Simulation summary

Q: What does DFT-PBEsol give for the v(V)× defect in VTi₂CN₂ in #139 (30-atom cell, μi = μi(pure element))?
A: The E_f is 4.06 eV.

Task: estimate the DFT-PBEsol result for a (110)-oriented PtRhW surface in #107 (5.8 Å thick film).
Answer: work function φ 5.08 eV